Within optB86b-vdW, the (101) facet of NiPt2Y3 (P4/mmm) (13.0 Å film) is found to have a DOS near E_F (about ±0.2 eV) of 0.710 states/eV per atom.